First-principles data

GGA-PBEsol gives Zr3Ga2 (space group P4/mbm) (+1.5% biaxial strain in the (001) plane, other dimensions held) (remark: doubtful) a strain-induced change in total energy of 7.004 meV per atom.
PET-MAD-S 1.6 (machine-learned potential) predicts that Ge3Si (space group Cm, No. 8) (+3% biaxial strain in the (001) plane) has a strain-induced change in total energy of 15.54 meV per atom and an average in-plane stress (tensile positive) of 3.661 GPa.
PBE+D3(BJ) gives Bi2Te3 (space group R-3m) (+1% biaxial strain in the (0001) plane) a strain-induced change in total energy of 1.163 meV per atom and an average in-plane stress (tensile positive) of 0.615 GPa.
PET-OMat-S (machine-learned potential) predicts that VNbO4 (space group Cmmm, No. 65) (+3% biaxial strain in the (010) plane) has a strain-induced change in total energy of 30.39 meV per atom and an average in-plane stress (tensile positive) of 13.18 GPa.
vdW-DF-cx gives TaVSn2S6TeSe (space group P3m1, No. 156) (+1.6% biaxial strain in the (0001) plane) (remark: doubtful: it includes the strain energy of another functional's geometry) a strain-induced change in total energy of 13.72 meV per atom.
PET-OMat-S (machine-learned potential) gives Mg2ZnO3 (space group P3m1, No. 156) (-2.4% biaxial strain in the (0001) plane) a strain-induced change in total energy of 9.090 meV per atom and an average in-plane stress (tensile positive) of -5.158 GPa.
PET-MAD-S 1.6+D3(BJ) (machine-learned potential) gives SnSiGe2 (space group P3m1) (+2.4% uniaxial strain along [11-20]) a strain-induced change in total energy of 3.710 meV per atom and a uniaxial stress (tension positive) of 2.012 GPa.
Stillinger-Weber (force field) predicts that Cd2HgTe3 (space group C222) (+2% biaxial strain in the (001) plane) has a strain-induced change in total energy of 4.721 meV per atom and an average in-plane stress (tensile positive) of 1.099 GPa.
PET-OMat-S (machine-learned potential) predicts that Hg2SSe (space group P3m1, No. 156) (+2.4% biaxial strain in the (0001) plane) has a strain-induced change in total energy of 7.994 meV per atom and an average in-plane stress (tensile positive) of 1.810 GPa.
GGA-PBE gives Ga4SbAs2P (space group P-42m) (+1% biaxial strain in the (001) plane) a strain-induced change in total energy of 1.375 meV per atom and an average in-plane stress (tensile positive) of 0.985 GPa.
MACE-MPA-0+D3(BJ) (machine-learned potential) predicts that Mg3Cd2O5 (space group Immm, No. 71) (+2% biaxial strain in the (001) plane) has a strain-induced change in total energy of 6.928 meV per atom and an average in-plane stress (tensile positive) of 4.953 GPa.
MACE-MPA-0 (machine-learned potential) predicts that Mg3FeSi2O8 (space group Pmc21) (+2% biaxial strain in the (001) plane) has a strain-induced change in total energy of 6.633 meV per atom and an average in-plane stress (tensile positive) of 4.777 GPa.